Calculated properties

Calculations on the (001) surface of Ti6NbZn5 (Cmmm) (ending in 3 Zn over 3 Ti) with DFT (r2SCAN) yield a work function of 4.25 eV. With DFT (r2SCAN), we obtain for the (103) surface of LaMgPdGe2 (I-4m2) (ending in half a plane of Mg over Pd) a work function of 3.42 eV.